{"formula": "α-aluminum oxide", "sg": "R-3c, no. 167", "case": "Rh at an interstitial site, total magnetization (μB): 1 for q = +2, 2 for q = +1", "xc": "r²SCAN + one-dimensional multiphonon theory with HSE06 coupling", "remark": "the carrier changes its orbital on the way; other routes probably dominate; depends on where the coupling is taken; such values missed their lab check badly, and real capture can be far faster", "direct multiphonon capture cross-section at 300 K (electron capture at charge +2) [cm²]": 2.1e-24}
{"formula": "Mg-Ta co-doped wurtzite AlN with 16.7% Mg and 8.33% Ta on the cation sites", "case": "(0001) epitaxial film, 0% biaxial strain, alloy modeled by one Al36Mg8Ta4N48 SQS", "xc": "r²SCAN+rVV10", "mean Born effective charge of Al (perpendicular to c) [e]": 2.59, "mean Born effective charge of Al (along c) [e]": 2.72, "mean Born effective charge of Mg (perpendicular to c) [e]": 1.82, "mean Born effective charge of Mg (along c) [e]": 2.03, "mean Born effective charge of Ta (perpendicular to c) [e]": 3.66, "mean Born effective charge of Ta (along c) [e]": 4.24}
{"formula": "HfO2 + 9.38 at.% Sr (cation basis), orthorhombic Pbca, antipolar, with 4.69% of O sites empty to balance the dopant charge", "case": "fully relaxed Hf29Sr3O61 supercell, one special quasi-random structure", "xc": "LDA", "remark": "not checked against measurements", "shortest edge of the pseudocubic cell [Å]": 4.982, "middle edge of the pseudocubic cell [Å]": 5.088, "longest edge of the pseudocubic cell [Å]": 5.212}
{"formula": "gas-phase reaction e + SiH3(NiPr2) → NiPr2⁺ + SiH3⁻ + e (ion-pair formation, rearranged cation)", "xc": "CCSD(T)//ωB97X-D3(BJ)", "remark": "not checked against measurements", "thermochemical threshold energy at 0 K [eV]": 7.50}